DFT results

Compound; Space group; System; Functional; Shortest H-Nb distance [Å]; Distance of H from the nearest ideal Nb site [Å]
N₃Nb₄; No. 139; hydrogen interstitial, lowest-energy site, H coordinated by 6 Nb; r²SCAN; 2.11; 2.07